GaAs, vacancy on the gallium sublattice, charge 0, spin 3/2, about C3v symmetry, nucleus: As with 4 Ga at 2.45 to 2.47 Å, 7.96 Å from the atom with the most spin, mean of 3 alike by r2SCAN on HSE06 geometries (remark: the isotropic part lacks core polarization; in a test radical the isotropic part was over 25% off the all-electron value) => A$_{iso}$(⁷⁵As) 9.20 MHz, axial hyperfine interaction parameter b for ⁷⁵As (where A∥ = a + 2b) 4.95 MHz
α-quartz SiO$_2$ [P3$_2$21], arsenic–arsenic defect pair ($\mathrm{As_{Si}}$–$\mathrm{As_{Si}}$), charge +1, spin 1/2, about C1 symmetry, nucleus: As with 4 O at 1.71 to 2.00 Å, part of the defect and with the most spin by DD-PBE0 on HSE06 geometries (remark: this charge is never the stable one; the isotropic part lacks core polarization) => A$_{iso}$(⁷⁵As) 4479 MHz, axial hyperfine interaction parameter b for ⁷⁵As (where A∥ = a + 2b) 102 MHz